formula & symmetry & case & functional & magnetic moment of Cd [μB] \\
\hline
nickel & No. 225 & solute element Cd at the (111)-oriented free surface, stepped (557) surface, no reconstruction, close-packed A steps separated by 12.0 Å terraces, one topmost-layer Ni replaced by Cd every 7.3 Å along the bottom of the step & DFT-PBEsol & 0.0 \\